Relaxed structures from a DFT study of an As vacancy near the interface of Al2O3 on In0.5Ga0.5As(110)

They can include metastable forms and reference structures, such as a clean host or a free molecule. Learned potentials proposed many of the starting structures, and made any amorphous part.

A periodic cell (Al60As53Ga30H4In24O90, charge +3), relaxed in r2SCAN:
261
Lattice="11.849 0 0 0 12.4576 0 0.4713 -0.3127 30.4117" pbc="T T T"
As 1.654 4.112 0.132
As 1.636 8.206 0.167
As 7.346 8.27 0.177
As 1.632 12.414 0.303
As 7.831 4.157 0.437
Ga 3.099 6.166 0.474
Ga 9.073 1.92 0.642
Ga 8.889 6.479 0.678
Ga 8.912 10.051 0.73
Ga 2.756 2.075 0.847
Ga 2.739 10.275 0.79
As 7.725 12.296 0.79
H 8.53 12.313 2.074
In 0.219 4.095 2.335
In 0.278 8.189 2.408
In 6.121 4.124 2.481
In 6.05 8.173 2.454
In 0.162 12.316 2.476
As 10.493 1.995 2.63
As 4.461 2.077 2.607
As 4.44 6.119 2.572
As 10.447 6.17 2.557
As 4.403 10.216 2.598
As 10.445 10.204 2.633
In 5.839 12.355 2.667
Ga 9.009 1.942 4.632
As 1.703 4.046 4.562
As 7.678 4.029 4.606
Ga 3.131 6.079 4.636
Ga 9.041 6.112 4.615
As 1.758 8.147 4.59
As 7.643 8.165 4.57
Ga 8.997 10.239 4.633
As 1.741 12.327 4.603
As 7.613 12.325 4.641
Ga 3.069 1.983 4.662
Ga 3.075 10.237 4.674
In 0.118 3.989 6.638
In 0.121 8.138 6.615
As 4.461 1.925 6.73
As 10.382 1.906 6.715
In 6.082 3.985 6.682
As 4.479 6.048 6.711
As 10.383 6.064 6.708
In 6.067 8.128 6.656
As 4.48 10.213 6.718
As 10.385 10.222 6.685
In 0.134 12.297 6.655
In 6.056 12.304 6.728
Ga 3.089 6.034 8.73
As 1.731 8.106 8.705
Ga 3.092 10.18 8.744
Ga 9.03 10.189 8.731
Ga 3.074 1.894 8.764
Ga 9.033 1.883 8.782
As 1.715 3.963 8.76
As 7.675 3.95 8.795
Ga 9.03 6.031 8.77
As 7.679 8.105 8.751
As 1.736 12.263 8.752
As 7.675 12.268 8.795
In 11.992 3.922 10.845
As 4.489 5.989 10.789
In 6.083 8.067 10.807
In 11.995 8.074 10.761
As 4.491 10.137 10.805
As 10.4 10.153 10.8
In 6.034 12.244 10.814
In 11.996 12.233 10.812
As 10.392 1.848 10.902
As 4.451 1.861 10.859
In 6.07 3.911 10.852
As 10.395 5.997 10.881
Ga 3.162 5.993 12.824
As 1.782 8.041 12.835
Ga 8.979 10.165 12.79
Ga 3.127 1.782 12.924
Ga 8.995 1.799 12.943
Ga 8.981 5.965 12.902
As 7.657 8.053 12.926
Ga 3.203 10.085 12.876
As 1.824 12.151 12.88
As 7.606 12.211 12.913
As 1.816 3.895 12.972
As 7.632 3.892 13.002
In 11.788 3.897 14.735
In 11.867 8.076 14.729
As 10.313 10.131 14.823
In 12.009 12.111 14.84
As 4.512 5.916 14.928
As 10.465 1.718 15.044
As 4.644 1.825 15.011
As 10.325 5.982 15.039
As 4.515 10.074 14.994
In 6.139 8.016 15.053
In 6.247 12.127 15.141
In 6.252 3.87 15.241
Ga 2.892 6.764 16.471
Ga 2.817 9.841 16.76
Ga 8.989 10.103 16.884
Ga 3.474 1.196 16.957
As 1.754 12.049 16.997
As 1.064 8.112 17.054
Ga 9.343 1.308 17.201
As 8.109 3.609 17.181
Ga 9.067 5.914 17.184
As 7.617 7.939 17.25
As 7.62 12.086 17.365
O 3.578 6.678 18.22
H 3.536 9.42 18.171
O 10.362 10.171 18.296
H 7.251 3.611 18.428
O 11.862 3.286 18.712
O 10.542 0.803 18.84
O 3.516 1.441 18.866
O 9.971 5.662 18.956
O 5.043 4.164 19.114
Al 10.94 11.577 19.233
Al 2.139 0.151 19.357
Al 3.895 5.425 19.398
Al 3.86 8.049 19.392
Al 11.338 4.697 19.505
O 5.263 9.157 19.586
Al 7.072 8.561 19.685
Al 9.774 9.256 19.739
O 8.075 10.001 19.69
O 0.752 11.297 19.765
Al 11.363 2.074 19.92
O 8.806 7.805 19.914
Al 4.043 2.788 19.958
O 2.797 4.226 20.118
O 6.272 11.676 20.122
O 3.214 11.273 20.184
O 1.217 1.378 20.306
Al 8.96 6.174 20.345
O 2.259 8.422 20.278
O 5.927 2.391 20.442
Al 6.259 4.111 20.436
O 4.547 6.711 20.42
Al 4.894 10.682 20.421
O 7.33 5.508 20.533
O 0.667 5.763 20.457
Al 1.847 10.155 20.524
O 11.315 8.685 20.65
O 10.598 3.702 20.821
O 10.078 10.923 20.76
Al 8.076 11.297 20.821
Al 6.299 0.774 20.851
Al 0.783 7.502 20.94
O 8.051 0.64 21.098
O 6.734 8.057 21.437
Al 1.754 4.68 21.488
O 10.721 1.259 21.608
Al 5.887 6.47 21.593
O 3.551 2.302 21.653
Al 1.888 1.857 21.843
O 5.393 4.654 21.882
O 9.778 6.072 21.951
Al 11.186 10.078 21.99
O 5.137 0.473 22.08
Al 9.061 1.522 22.196
O 1.201 10.038 22.157
O 4.972 10.243 22.156
Al 10.06 4.327 22.37
O 7.762 10.595 22.439
O 1.104 3.297 22.451
Al 6.478 9.349 22.62
O 8.656 3.215 22.671
O 2.644 5.538 22.712
O 0.56 7.168 22.723
Al 11.471 0.517 23.034
O 1.423 0.576 22.98
Al 4.776 2.041 23.032
Al 10.625 7.266 23.069
O 5.163 6.721 23.162
O 10.409 8.992 23.167
O 11.048 11.342 23.311
Al 4.708 11.668 23.279
Al 4.351 5.131 23.385
O 8.951 0.545 23.684
Al 1.95 9.737 23.744
O 11.109 4.487 23.757
O 2.876 8.257 23.849
O 6.392 2.002 23.903
Al 1.967 6.694 23.944
O 4.248 3.498 24.045
Al 7.939 11.523 24.021
O 4.043 0.81 24.186
Al 7.516 3.336 24.164
O 6.138 8.811 24.231
O 3.19 10.959 24.168
O 6.218 11.755 24.185
O 11.167 1.674 24.326
Al 0.446 3.102 24.313
Al 4.518 7.751 24.432
Al 2.306 0.653 24.533
Al 10.698 10.133 24.616
O 6.821 4.799 24.673
O 10.13 6.823 24.679
O 2.039 2.343 24.938
O 3.605 6.099 24.926
O 0.672 9.755 24.922
O 8.854 10.369 24.973
Al 9.513 1.375 25.212
Al 5.937 0.69 25.321
Al 11.229 5.425 25.314
O 8.782 2.992 25.366
O 0.908 6.471 25.413
Al 3.677 2.88 25.596
O 7.701 0.485 25.927
O 12.077 3.917 25.886
Al 6.54 8.572 25.95
Al 3.308 11.111 26.01
O 2.039 -0.113 26.077
O 7.509 7.071 26.089
Al 9.256 7.105 26.209
O 4.801 8.259 26.157
Al 6.821 5.38 26.311
O 4.925 11.568 26.314
O 4.99 1.885 26.359
O 10.757 10.38 26.391
Al 3.767 5.688 26.672
O 2.973 4.067 26.754
O 10.181 5.714 26.795
O 2.502 9.788 26.843
Al 0.633 10.012 26.791
Al 8.971 10.171 26.806
O 10.084 1.482 26.863
O 7.121 9.898 26.949
O 5.355 5.521 27.118
Al 8.973 3.132 27.165
Al 1.171 6.891 27.176
Al 1.308 3.738 27.293
O 9.425 8.445 27.326
O 7.721 4.389 27.497
O 2.887 7.04 27.452
Al 3.715 8.645 27.548
O 12.131 8.345 27.602
Al 7.913 0.405 27.708
Al 5.744 10.82 27.714
O 0.934 2.034 27.829
Al 1.746 0.38 27.87
O 0.73 5.342 27.976
O 0.479 11.522 27.977
O 9.067 11.539 27.992
Al 4.948 1.298 28.114
Al 11.073 1.912 28.24
O 8.017 2.056 28.243
O 6.275 -0.035 28.299
O 3.389 0.617 28.278
O 10.393 3.563 28.323
Al 10.845 5.267 28.382
O 4.711 9.679 28.503
Al 10.653 8.312 28.651
Al 10.709 11.537 28.809
Al 6.943 3.387 28.865
O 5.415 2.656 29.055
O 10.506 6.662 29.382
O 10.685 0.773 29.511
O 10.571 9.87 29.515
H 4.652 5.864 29.752

A periodic cell (Al60As53Ga30H4In24O90, charge -1), relaxed in r2SCAN:
261
Lattice="11.849 0 0 0 12.4576 0 0.4713 -0.3127 30.4117" pbc="T T T"
As 1.852 4.271 0.059
As 1.786 8.314 0.124
As 1.92 0.185 0.181
As 7.452 8.29 0.221
Ga 3.28 6.304 0.448
Ga 3.292 2.365 0.502
As 7.866 4.136 0.46
Ga 2.909 10.415 0.609
Ga 9.154 1.906 0.654
Ga 8.969 6.462 0.675
Ga 9.043 10.031 0.784
As 7.835 12.284 0.818
H 8.656 12.316 2.092
In 0.446 4.179 2.266
In 0.418 -0.002 2.361
In 0.424 8.27 2.373
As 10.674 2.09 2.55
As 10.6 6.225 2.501
In 6.176 8.295 2.506
As 4.522 10.344 2.506
As 4.637 2.193 2.56
In 6.272 4.234 2.581
As 4.587 6.234 2.576
As 10.654 10.335 2.595
In 5.987 0.001 2.713
As 1.856 4.18 4.524
As 1.895 0.006 4.56
As 7.801 0.007 4.641
Ga 3.227 2.12 4.6
Ga 9.215 2.074 4.595
As 7.887 4.173 4.623
Ga 3.283 6.217 4.632
Ga 9.243 6.257 4.602
As 1.895 8.275 4.569
As 7.842 8.319 4.555
Ga 3.225 10.367 4.606
Ga 9.212 10.391 4.626
As 4.635 2.086 6.649
In 0.305 4.155 6.633
As 4.648 10.373 6.634
In 0.333 0.006 6.671
In 6.231 0.007 6.735
As 10.568 2.067 6.667
In 6.257 4.15 6.686
As 4.659 6.224 6.674
As 10.567 6.237 6.693
In 0.315 8.307 6.66
In 6.259 8.302 6.653
As 10.573 10.392 6.685
Ga 3.29 2.089 8.727
Ga 9.211 2.069 8.745
As 1.916 4.155 8.711
Ga 3.288 6.227 8.718
As 1.919 8.305 8.741
As 7.851 8.307 8.743
Ga 3.297 10.373 8.703
As 1.935 -0.002 8.754
As 7.841 -0.001 8.79
As 7.855 4.148 8.763
Ga 9.211 6.232 8.779
Ga 9.211 10.389 8.751
As 4.672 10.36 10.75
As 4.654 2.076 10.793
As 10.609 2.072 10.781
In 0.356 4.144 10.828
As 4.664 6.216 10.767
As 10.604 6.216 10.843
In 0.331 8.306 10.845
In 6.282 8.282 10.846
As 10.587 10.39 10.801
In 0.359 -0.004 10.872
In 6.243 0.001 10.873
In 6.273 4.143 10.855
Ga 3.205 6.172 12.744
Ga 3.278 10.395 12.777
As 7.861 0.041 12.932
Ga 3.302 2.099 12.863
Ga 9.281 2.062 12.864
As 1.86 4.118 12.945
As 7.925 4.168 12.915
As 1.918 8.298 12.932
As 7.947 8.27 12.902
Ga 9.221 10.412 12.86
As 1.915 -0.011 12.979
Ga 9.364 6.2 13.007
As 4.677 6.175 14.741
As 4.792 10.44 14.69
As 10.72 2.089 14.898
In 6.258 4.011 14.934
In 6.251 8.285 14.888
As 10.531 10.346 14.941
As 4.553 2.095 14.981
In 6.289 0.086 15.062
As 10.817 6.054 15.104
In 0.327 8.33 15.076
In 0.353 -0.058 15.168
In 0.8 3.991 15.48
Ga 3.213 7.048 16.387
Ga 9.088 1.56 16.591
Ga 3.51 10.801 16.701
Ga 8.952 10.124 16.833
As 8.035 3.838 16.915
As 2.161 0.38 17.039
Ga 3.029 2.867 16.979
Ga 9.259 6.037 17.023
As 7.632 7.963 17.093
As 1.963 8.899 17.153
As 7.67 12.236 17.312
H 4.553 10.785 17.889
H 7.145 3.803 18.133
O 3.332 6.28 18.102
O 10.228 9.843 18.275
O 10.629 0.404 18.833
O 10.035 5.69 18.771
Al 3.798 4.889 19.084
Al 10.93 11.218 19.14
O 11.71 3.038 19.247
Al 2.379 -0.09 19.429
O 5.084 3.716 19.374
Al 3.604 7.554 19.377
O 4.991 8.713 19.431
Al 6.976 8.285 19.545
O 0.755 10.954 19.534
Al 11.088 4.553 19.602
O 3.987 0.899 19.727
O 7.903 9.789 19.712
O 8.658 7.534 19.843
Al 9.605 9.025 19.757
Al 11.403 1.497 19.899
O 2.697 3.945 20.165
O 4.401 6.232 20.245
O 3.109 10.842 20.222
O 6.001 11.381 20.163
Al 3.938 2.58 20.281
Al 8.896 5.867 20.329
Al 4.734 10.218 20.305
O 1.247 0.977 20.417
O 2.105 8.047 20.363
Al 1.69 9.81 20.418
O 7.195 5.302 20.535
O 0.496 5.525 20.543
Al 5.598 0.527 20.716
Al 6.205 3.867 20.737
O 11.16 8.436 20.693
O 10.024 10.687 20.699
Al 7.75 11.176 20.742
O 9.779 4.23 20.757
Al 0.594 7.243 21.009
O 7.701 0.473 21.06
O 5.74 2.234 21.212
O 6.574 7.839 21.302
Al 1.626 4.451 21.484
Al 5.688 6.289 21.49
O 10.498 1.253 21.586
Al 1.714 1.677 21.935
O 3.309 2.288 21.969
Al 11.066 9.945 21.963
Al 8.74 1.401 22.104
O 5.35 4.585 22.075
O 1.071 9.89 22.102
O 4.893 9.879 22.108
O 4.752 0.204 22.245
O 9.4 6.185 22.163
O 0.803 3.121 22.416
O 7.621 10.393 22.392
Al 9.624 4.415 22.476
Al 6.429 9.051 22.548
O 8.384 3.1 22.726
O 2.448 5.335 22.766
O 0.375 7.018 22.793
Al 11.213 0.462 23.041
O 4.87 6.722 23.009
O 1.195 0.475 23.114
Al 4.713 1.907 23.064
Al 10.441 7.222 23.131
O 10.305 8.936 23.212
Al 4.667 11.257 23.226
O 10.901 11.259 23.264
Al 4.202 5.049 23.405
O 8.769 0.419 23.63
Al 1.833 9.663 23.693
O 10.827 4.421 23.756
Al 1.805 6.573 23.928
O 2.695 8.152 23.873
Al 7.812 11.349 23.922
O 6.275 1.811 24.008
O 4.25 3.449 24.134
Al 7.303 3.217 24.239
O 6.113 8.605 24.204
O 3.161 10.818 24.152
O 6.094 11.578 24.208
Al 12.031 3.022 24.257
O 10.92 1.586 24.356
Al 4.369 7.665 24.391
O 3.869 0.96 24.527
Al 2.107 0.686 24.616
Al 10.607 10.086 24.605
O 6.748 4.736 24.771
O 10.032 6.818 24.78
O 3.526 6.025 24.924
O 0.587 9.737 24.905
O 1.801 2.36 24.985
O 8.761 10.3 24.972
Al 9.264 1.236 25.218
Al 5.82 0.559 25.348
Al 11.05 5.352 25.312
O 8.578 2.868 25.434
O 0.789 6.326 25.416
Al 3.675 2.643 25.571
O 11.833 3.821 25.851
Al 6.429 8.453 25.938
O 7.611 0.35 25.96
Al 3.208 11.059 25.978
O 1.87 -0.238 26.069
O 4.675 8.235 26.113
O 7.391 6.971 26.2
Al 9.133 7.026 26.281
O 4.829 11.495 26.345
Al 6.695 5.28 26.412
O 10.67 10.304 26.393
O 5.133 1.877 26.491
Al 3.66 5.549 26.645
O 2.924 3.91 26.714
O 10.013 5.597 26.828
O 2.422 9.729 26.843
Al 0.562 9.948 26.769
Al 8.882 10.083 26.795
O 9.883 1.339 26.892
O 7.027 9.784 26.93
Al 1.223 3.587 27.091
Al 8.793 3.011 27.216
O 5.224 5.486 27.197
Al 1.075 6.763 27.153
O 2.788 6.93 27.416
O 9.341 8.378 27.369
Al 3.6 8.551 27.537
O 7.533 4.248 27.614
O 12.063 8.245 27.57
Al 7.853 0.286 27.73
Al 5.666 10.698 27.702
O 0.824 1.95 27.786
Al 1.659 0.297 27.907
O 0.646 5.18 27.905
O 8.984 11.408 28.031
O 12.261 11.422 28.002
O 3.324 0.644 28.067
Al 4.939 1.163 28.122
Al 10.968 1.815 28.177
O 6.214 -0.186 28.342
O 7.854 1.927 28.327
O 10.257 3.443 28.318
Al 10.775 5.133 28.357
O 4.623 9.574 28.509
Al 10.608 8.232 28.643
Al 10.645 11.446 28.804
Al 6.832 3.243 29.02
O 5.303 2.394 29.348
O 10.518 6.564 29.352
O 10.664 0.691 29.481
O 10.592 9.785 29.516
H 4.894 6.011 29.784

A periodic cell (Al60As53Ga30H4In24O90, charge -1), relaxed in r2SCAN:
261
Lattice="11.849 0 0 0 12.4576 0 0.4713 -0.3127 30.4117" pbc="T T T"
As 1.672 4.145 0.125
As 1.647 8.24 0.158
As 7.37 8.258 0.178
As 1.656 -0.001 0.29
As 7.836 4.144 0.432
Ga 3.119 6.203 0.465
Ga 9.088 1.898 0.639
Ga 8.91 6.454 0.664
Ga 8.947 10.022 0.728
Ga 2.809 2.121 0.814
Ga 2.764 10.308 0.76
As 7.747 12.279 0.795
H 8.558 12.297 2.075
In 0.261 4.138 2.349
In 0.306 8.228 2.42
In 6.142 4.178 2.497
As 10.469 6.206 2.544
In 6.076 8.222 2.467
In 0.197 12.363 2.476
As 10.519 2.039 2.604
As 4.484 2.129 2.591
As 4.456 6.174 2.561
As 10.474 10.247 2.622
As 4.425 10.271 2.566
In 5.867 12.408 2.686
As 1.766 -0.048 4.594
As 7.641 -0.043 4.644
Ga 9.042 2.033 4.625
As 1.722 4.131 4.575
As 7.704 4.121 4.602
Ga 3.156 6.165 4.643
Ga 9.079 6.198 4.627
As 1.772 8.23 4.602
As 7.671 8.251 4.57
Ga 9.031 10.325 4.641
Ga 3.098 2.07 4.665
Ga 3.104 10.317 4.66
In 0.171 -0.037 6.676
As 10.414 2.03 6.681
As 4.481 2.05 6.715
In 0.162 4.112 6.696
In 6.104 4.113 6.696
As 4.494 6.175 6.704
As 10.411 6.186 6.71
In 6.099 8.246 6.68
In 0.157 8.259 6.672
As 4.506 10.33 6.684
As 10.415 10.345 6.677
In 6.081 -0.029 6.752
As 1.776 -0.037 8.743
Ga 3.127 10.33 8.737
Ga 9.06 10.352 8.746
As 7.697 -0.03 8.796
Ga 9.066 2.045 8.767
Ga 3.118 2.061 8.795
As 1.73 4.119 8.812
As 7.698 4.111 8.775
Ga 3.111 6.186 8.755
Ga 9.06 6.187 8.803
As 1.745 8.263 8.758
As 7.707 8.267 8.754
In 0.187 -0.019 10.831
As 10.431 2.055 10.822
As 4.514 6.19 10.771
In 6.113 8.251 10.84
As 4.51 10.329 10.767
As 10.431 10.358 10.785
In 6.064 -0.016 10.859
As 4.477 2.054 10.855
In 6.104 4.11 10.866
As 10.421 6.184 10.888
In 12.016 8.267 10.873
In 0.19 4.124 10.977
Ga 3.184 6.184 12.837
Ga 3.126 10.327 12.804
Ga 8.987 10.36 12.786
As 1.815 -0.028 12.881
As 7.655 -0.011 12.919
Ga 9.042 2.032 12.878
As 7.72 8.244 12.918
As 1.772 8.251 12.936
Ga 3.237 2.065 13.026
As 1.823 4.125 13.04
As 7.664 4.116 12.976
Ga 9.098 6.152 13.006
In 11.815 -0.022 14.729
As 10.565 2.257 14.841
As 10.302 10.322 14.823
As 4.58 10.448 14.761
As 4.524 6.254 14.904
In 5.927 4.005 14.998
In 6.088 8.299 14.974
In 6.092 0.12 15.06
As 10.613 6.1 15.067
In 12 8.378 15.051
As 4.291 2.016 15.225
In 1.051 4.698 15.536
Ga 8.935 1.575 16.453
Ga 2.612 6.66 16.453
Ga 3.156 10.64 16.71
As 7.877 3.838 16.885
Ga 8.896 10.261 16.854
Ga 9.082 6.004 16.969
As 1.326 0.053 17.052
Ga 0.875 2.542 17.059
As 7.62 8.03 17.124
As 1.652 8.8 17.183
As 7.543 -0.154 17.286
H 4.142 11.036 17.872
H 7.146 3.747 18.204
O 3.354 6.414 18.242
O 10.322 10.175 18.215
Al 11.322 11.624 18.55
O 11.876 3.086 18.724
O 9.957 5.532 18.922
O 10.55 0.651 18.978
O 5.022 3.943 19.186
Al 3.82 5.167 19.345
Al 2.234 0.043 19.429
O 3.633 1.101 19.351
Al 3.724 7.753 19.397
O 5.047 8.947 19.44
Al 11.286 4.543 19.483
Al 7.035 8.483 19.532
O 7.985 9.954 19.527
Al 9.754 9.286 19.678
O 0.715 11.154 19.724
O 8.801 7.772 19.872
Al 11.301 1.809 20.025
Al 4.056 2.58 20.08
O 2.738 4.008 20.136
O 6.165 11.48 20.109
O 3.107 11.021 20.241
Al 8.937 6.122 20.259
O 2.22 8.194 20.346
Al 4.777 10.483 20.311
O 1.173 1.235 20.404
O 0.628 5.578 20.447
O 4.496 6.459 20.374
Al 1.716 9.943 20.448
Al 6.262 3.985 20.47
O 7.314 5.412 20.494
O 5.971 2.284 20.636
O 11.323 8.553 20.604
Al 6.193 0.589 20.787
O 10.602 3.524 20.786
Al 8.095 11.131 20.794
Al 0.723 7.326 20.918
O 9.883 10.635 20.91
O 7.952 0.453 21.127
O 6.641 7.962 21.3
Al 1.727 4.518 21.496
Al 5.853 6.354 21.526
O 10.651 1.156 21.713
O 3.534 2.305 21.84
Al 1.899 1.74 21.885
O 5.438 4.558 21.933
O 9.749 5.938 21.894
Al 11.121 9.95 21.958
O 5.093 0.363 22.113
O 1.138 9.906 22.138
O 4.908 10.094 22.111
Al 8.966 1.349 22.2
Al 10.023 4.181 22.313
O 7.669 10.423 22.413
O 1.058 3.166 22.499
Al 6.396 9.198 22.536
O 8.621 3.078 22.656
O 2.622 5.397 22.713
O 0.514 6.989 22.706
O 1.413 0.475 23.046
Al 10.581 7.13 23.027
Al 11.455 0.391 23.069
Al 4.804 1.937 23.066
O 5.111 6.652 23.1
O 10.424 8.85 23.197
Al 4.705 11.522 23.242
O 11.031 11.219 23.329
Al 4.343 5.029 23.36
O 8.884 0.394 23.712
O 11.032 4.345 23.741
Al 1.92 9.65 23.694
O 2.826 8.153 23.835
Al 1.931 6.582 23.904
Al 7.901 11.336 23.944
O 6.402 1.892 23.951
O 4.309 3.432 24.116
Al 7.52 3.236 24.155
O 6.114 8.693 24.187
O 3.192 10.843 24.16
O 6.197 11.628 24.206
O 4.061 0.726 24.263
Al 0.4 2.971 24.302
O 11.143 1.524 24.389
Al 4.48 7.661 24.394
Al 2.316 0.583 24.566
O 10.081 6.688 24.645
Al 10.697 10.014 24.603
O 6.882 4.723 24.672
O 3.597 6.018 24.908
O 0.681 9.665 24.928
O 2.034 2.265 24.982
O 8.831 10.239 24.962
Al 9.456 1.229 25.227
Al 5.925 0.589 25.319
Al 11.183 5.308 25.274
O 8.77 2.873 25.372
O 0.875 6.356 25.382
Al 3.694 2.779 25.616
O 12.041 3.816 25.866
Al 6.517 8.49 25.906
O 7.67 0.411 25.984
Al 3.302 11 25.984
O 2.042 -0.216 26.092
O 7.487 6.99 26.089
O 4.775 8.187 26.128
Al 9.235 7.013 26.177
Al 6.818 5.288 26.304
O 4.904 11.467 26.346
O 5.014 1.802 26.401
O 10.744 10.297 26.382
Al 3.759 5.601 26.643
O 2.971 3.983 26.759
O 10.157 5.625 26.778
Al 0.63 9.93 26.774
Al 8.952 10.08 26.786
O 10.046 1.369 26.884
O 2.495 9.7 26.857
O 7.102 9.797 26.938
O 5.346 5.438 27.102
Al 1.152 6.792 27.13
Al 8.948 3.014 27.163
Al 1.297 3.645 27.246
O 9.419 8.352 27.3
O 2.867 6.945 27.428
O 7.7 4.281 27.497
Al 3.703 8.549 27.539
O 12.122 8.249 27.575
Al 7.896 0.31 27.742
Al 5.734 10.715 27.722
O 0.926 1.952 27.822
Al 1.748 0.293 27.879
O 0.713 5.247 27.944
O 0.476 11.433 27.974
O 9.049 11.434 27.997
Al 4.958 1.206 28.131
Al 11.066 1.823 28.225
O 6.263 -0.147 28.342
O 3.385 0.568 28.281
O 8.009 1.963 28.29
O 10.379 3.471 28.308
Al 10.831 5.176 28.356
O 4.71 9.563 28.511
Al 10.646 8.23 28.622
Al 10.702 11.454 28.787
Al 6.939 3.303 28.886
O 5.419 2.554 29.102
O 10.506 6.581 29.355
O 10.692 0.686 29.5
O 10.581 9.787 29.493
H 4.667 5.902 29.736
